Computed values

compound, system, functional, remark, out-of-plane electric field E_film (negative if opposed to the polarization P) [MV/cm]
"VN/o-Hf0.5Zr0.5O2/VN stack in short circuit ((001)-oriented Pca2_1 film, N-terminated (111) electrodes)", "tFE = 8 cation layers, ordered cations, B1-VN strained to the FE lattice, abrupt monodomain model, P vs. cubic fluorite", r²SCAN+rVV10, not checked against measurements; an electrode reconstructed; sensitive to spin, 6.0
"WN/o-HfO2/WN stack in short circuit ((001)-oriented Pca2_1 film, W-terminated (0001) electrodes)", "8 cation monolayers, single-domain state, abrupt contacts to NiAs-type WN strained onto the film, P defined relative to centrosymmetric cubic fluorite", PBEsol on r²SCAN+rVV10 geometries, not checked against measurements; the electrode is strained by up to 6.7%, 2.2
a shorted capacitor of wurtzite AlN (0001) between Si-ended CoSi2(111) electrodes, "8 cation planes thick, fluorite-type CoSi2 strained to fit the film, abrupt single-domain model", RPBE on r²SCAN+rVV10 geometries, not checked against measurements; an electrode reconstructed, 2.6
short-circuited Ni(001)/Hf0.5Zr0.5O2(001)/Ni(001) capacitor with the film in the ferroelectric Pca2_1 phase, "8-cation-plane slab with ordered cations, fcc Ni epitaxially strained to the slab, atomically abrupt contacts, no domain walls, zero of polarization at cubic fluorite", r²SCAN+rVV10, not checked against measurements, 0.9